Calculated properties

## B₅PAs₂Sb₂ (Imm2), V_Sb× defect (site 1 of 2), 50-atom cell, from the pure elements
DFT (PBEsol) results
formation energy: 4.2 eV

## CaLa₂CBi (P4/mmm), Bi_Ca× defect, 30-atom cell, from the pure elements
DFT (PBEsol) results
formation energy: 0.2 eV

## Ta7NbC4 (P3m1), neutral Ta vacancy (site 2 of 7), 48-atom cell, from the pure elements
DFT (PBEsol) results
formation energy: 5.4 eV

## TaNiP (Pnma), V_Ta× defect, 24-atom cell, from the pure elements
hybrid DFT (HSE06) results
remark: doubtful: it includes the strain energy of another functional's geometry
formation energy: 1.7 eV

## MgY₃Sc₃Se₈ (R3̄m), V_Se× defect (6-fold site), 30-atom cell, from the pure elements
DFT (r2SCAN) results
formation energy: 4.3 eV

## TiCoSi (P4/nmm), Co_Si× defect, 24-atom cell, from the pure elements
MACE-MPA-0 (machine-learned potential) results
formation energy: 2.3 eV

## BaAgZn₂ (R3̄m), Nᵢ× defect, 32-atom cell, from the pure elements
hybrid DFT (HSE06) results
remark: doubtful: it includes the strain energy of another functional's geometry
formation energy: 0.0 eV

## Zr4CuC2N (R-3m), neutral Cu vacancy, 32-atom cell, from the pure elements
r2SCAN+D3(BJ)-ATM results
formation energy: 0.7 eV

## CaYPd₆ (P4/mmm), V_Pd× defect (next to 8 Pd and 4 Y), 32-atom cell, from the pure elements
PET-OMAD-S (machine-learned potential) results
formation energy: 1.4 eV

## LaYGa₂ (P4/mmm), V_La× defect, 32-atom cell, from the pure elements
SOGGA11 results
remark: doubtful: it includes the strain energy of another functional's geometry
formation energy: 1.5 eV

## W₂TiMoTe₈ (Pmm2), Ti_Te× defect (next to 1 Mo and 2 W), 24-atom cell, from the pure elements
hybrid DFT (HSE06) results
remark: doubtful: it includes the strain energy of another functional's geometry
formation energy: 2.2 eV

## Sr₂ZnGa₄Al₃ (P4̄m2), V_Ga× defect (site 1 of 3), 30-atom cell, from the pure elements
DFT (r2SCAN) results
formation energy: 1.2 eV

## Ag₁₂Ga₃Sn (P4/mmm), Ag_Ga× defect (site 1 of 2), 32-atom cell, from the pure elements
DFT (PBEsol) results
remark: doubtful
formation energy: 0.0 eV

## HgZnSe2 (Pmn21), neutral Se vacancy (next to 3 Hg and 1 Zn), 32-atom cell, from the pure elements
DFT (PBEsol) results
formation energy: 1.7 eV

## Nb₆PtAl (Pm3̄), V_Nb× defect, 32-atom cell, from the pure elements
DFT (PBEsol) results
formation energy: 2.4 eV

## GdPd2O4 (I41/a), neutral Gd vacancy, 28-atom cell, from the pure elements
MACE-MPA-0 (machine-learned potential) results
formation energy: 11.2 eV

## Sr₂Ag₃In₆ (P31m), V_Sr× defect, 33-atom cell, from the pure elements
DFT (r2SCAN) results
formation energy: 2.9 eV

## Sr₄YSe₅ (I4/m), V_Sr× defect, 30-atom cell, from the pure elements
PET-OMat-S (machine-learned potential) results
formation energy: 1.4 eV

## ordered K₀.₅Na₀.₅SnCl₃ (R3), V_Cl× defect (site 2 of 2), 40-atom cell, from the pure elements
DFT (PBEsol) results
remark: doubtful
formation energy: 3.1 eV

## Ba₆Bi₃O₂ (I4/mmm), V_O× defect, 33-atom cell, from the pure elements
hybrid DFT (HSE06) results
remark: doubtful: it includes the strain energy of another functional's geometry
formation energy: 3.2 eV

## La₅Ge₂Sb (Fmmm), V_Sb× defect, 32-atom cell, from the pure elements
DFT (r2SCAN) results
formation energy: 4.0 eV

## Ru₂Cu₇Al₃ (P3m1), V_Cu× defect (next to 4 Al, 7 Cu and 3 Ru), 36-atom cell, from the pure elements
optB88-vdW results
remark: doubtful: it includes the strain energy of another functional's geometry
formation energy: 0.1 eV

## Sc₅AlN₆ (P3̄m1), V_N× defect (site 3 of 3), 48-atom cell, from the pure elements
DFT (PBEsol) results
formation energy: 3.6 eV

## Cd4Sn5GeO16 (P-1), neutral O vacancy (site 4 of 8), 52-atom cell, from the pure elements
r2SCAN+rVV10 results
remark: doubtful: it includes the strain energy of another functional's geometry
formation energy: 3.9 eV

## In6P3AsSb2 (Pm), neutral As-on-In antisite (site 4 of 6), 24-atom cell, from the pure elements
DFT (r2SCAN) results
formation energy: 1.9 eV

## MoFeIr₆ (P4/mmm), V_Mo× defect, 32-atom cell, from the pure elements
DFT (PBEsol) results
remark: not the ground state
formation energy: 3.2 eV

## ordered Ge₀.₁₈₇₅Si₀.₈₁₂₅ (Pmm2), Si_Ge× defect (site 3 of 3), 32-atom cell, Ge-rich
DFT (r2SCAN) results
remark: doubtful: it includes the strain energy of another functional's geometry
formation energy: 0.0 eV

## AgIn (P6/mmm), neutral In vacancy (site 1 of 2), 36-atom cell, In-rich
hybrid DFT (HSE06) results
remark: doubtful: it includes the strain energy of another functional's geometry
formation energy: 0.6 eV

## Y2ZnAl (Fm-3m), neutral Al vacancy, 32-atom cell, from the pure elements
PET-OMAD-S (machine-learned potential) results
formation energy: 1.5 eV

## Sc₃C₂Sb (P6₃/mmc), V_C× defect, 36-atom cell, from the pure elements
MS-B86bl results
remark: doubtful: it includes the strain energy of another functional's geometry
formation energy: -0.3 eV

## La2YLuO6 (R3), neutral O vacancy (site 1 of 2), 30-atom cell, from the pure elements
DFT (PBEsol) results
formation energy: 6.5 eV

## RuIrO₄ (Cmmm), Cᵢ× defect, 24-atom cell, from the pure elements
optB86b-vdW results
remark: doubtful: it includes the strain energy of another functional's geometry
formation energy: 4.0 eV